First-principles data

Within G0W0@ωB97X-D3(BJ)//ωB97X-D3(BJ), gaseous Cu(CO) (name: carbonylcopper) (remark: not checked against measurements) is found to have an IE of occupied level 1, numbered from the top with degenerate levels merged of 6.6 eV, an IE of occupied level 2, numbered from the top with degenerate levels merged of 9.7 eV, an IE of occupied level 3, numbered from the top with degenerate levels merged of 9.9 eV, an IE of occupied level 4, numbered from the top with degenerate levels merged of 10.2 eV, an IE of occupied level 5, numbered from the top with degenerate levels merged of 15.2 eV and an IE of occupied level 6, numbered from the top with degenerate levels merged of 15.6 eV.

gaseous Fe(CO)4 (name: tetracarbonyliron) was studied in G0W0@ωB97X-D3(BJ)//ωB97X-D3(BJ) (remark: not checked against measurements; a ground state's spin is unsure), where its IE of occupied level 1, numbered from the top with degenerate levels merged equals 8.0 eV, its IE of occupied level 2, numbered from the top with degenerate levels merged equals 8.0 eV, its IE of occupied level 3, numbered from the top with degenerate levels merged equals 8.1 eV, its IE of occupied level 4, numbered from the top with degenerate levels merged equals 8.3 eV, its IE of occupied level 5, numbered from the top with degenerate levels merged equals 9.0 eV and its IE of occupied level 6, numbered from the top with degenerate levels merged equals 9.2 eV.

gaseous WF3Cl2 (name: dichlorotrifluorotungsten) was studied in G0W0@ωB97X-D3(BJ)//ωB97X-D3(BJ) (remark: not checked against measurements), where its IE of occupied level 1, numbered from the top with degenerate levels merged equals 9.2 eV, its IE of occupied level 2, numbered from the top with degenerate levels merged equals 11.9 eV, its IE of occupied level 3, numbered from the top with degenerate levels merged equals 12.3 eV, its IE of occupied level 4, numbered from the top with degenerate levels merged equals 13.1 eV, its IE of occupied level 5, numbered from the top with degenerate levels merged equals 13.4 eV and its IE of occupied level 6, numbered from the top with degenerate levels merged equals 13.4 eV.

Within G0W0@ωB97X-D3(BJ)//ωB97X-D3(BJ), gaseous NiH2 (name: nickel dihydride) (remark: not checked against measurements; a ground state's spin is unsure) is found to have an IE of occupied level 1, numbered from the top with degenerate levels merged of 9.8 eV, an IE of occupied level 2, numbered from the top with degenerate levels merged of 10.8 eV, an IE of occupied level 3, numbered from the top with degenerate levels merged of 10.8 eV, an IE of occupied level 4, numbered from the top with degenerate levels merged of 11.4 eV, an IE of occupied level 5, numbered from the top with degenerate levels merged of 11.8 eV and an IE of occupied level 6, numbered from the top with degenerate levels merged of 12.0 eV.